DFT results

Formula; Space group; System; Method; Remark; Result
OH-terminated amorphous SiO2 (4.1 OH nm⁻²); -; "reaction O-[C3H9Si]* + SiH2(NEt2)2 → O-SiH2(NEt2)* + [C3H9Si]NEt2 (SiH2(NEt2)2 = bis(diethylamino)silane) at a full inhibitor layer of (dimethylamino)trimethylsilane (bound by SiMe3(NMe2) + H* → SiC3H9* + C2H7N; 2.8 per nm²), less one molecule per cell,, 1.45 nm² supercell, gas pressure 10 Pa"; transition-state theory on ωB97M-V//r²SCAN+rVV10; "not checked against measurements; from a constrained structure, not a true saddle; one patch of a glass that a learned potential made; the slab has a lower form; with estimated vibrations"; "log10 of the site-normalized net reaction rate in s⁻¹ at 150 °C, with competing channels neglected -19.4; log10 of the site-normalized net reaction rate in s⁻¹ at 250 °C, with competing channels neglected -16.4; log10 of the site-normalized net reaction rate in s⁻¹ at 350 °C, with competing channels neglected -14.4"
zirconium carbide; Fm-3m; substitutional Ru on the Zr site (Ru_{Zr}), element-rich limits at μi = μi(pure element) or where a vacancy formation energy reaches zero, other compounds neglected; PBEsol on r²SCAN geometries; not checked against measurements; "solution energy of Ru under Zr-rich conditions, relative to bulk Ru 3.28 eV; solution energy of Ru under C-rich conditions, relative to bulk Ru 2.31 eV"